First-principles data

compound, system, theory, remark, lower bound on log₁₀(r_TiN(100)/r_SiO2) at 150 °C, lower bound on log₁₀(r_TiN(100)/r_SiO2) at 250 °C, lower bound on log₁₀(r_TiN(100)/r_SiO2) at 350 °C, upper limit of the common logarithm of the ratio of the uptake rate on the (100) surface of TiN to that on SiO2 at 150 °C, upper limit of the common logarithm of the ratio of the uptake rate on the (100) surface of TiN to that on SiO2 at 250 °C, upper limit of the common logarithm of the ratio of the uptake rate on the (100) surface of TiN to that on SiO2 at 350 °C
bare TiN(100) versus amorphous SiO2 with 4.1 OH per nm², "initial uptake of RuO4 after the inhibitor pyrrole (100 Pa; a full layer wherever it stays), precursor at 10 Pa", transition-state theory on optB88-vdW//r2SCAN+rVV10 (no better than guessing on published processes), "r2SCAN+rVV10 missed its lab check on sticking probabilities; first steps on ideal surfaces, not a film's selectivity; one patch of a glass that a learned potential made; the limits are for a further step that takes 1 s or no time; the slab has a lower form; this approach missed its lab check on selectivity; uptake on SiO2 is rough; uptake on TiN(100) may be too high", 10.1, 9.0, 8.2, 22.2, 21.1, 20.3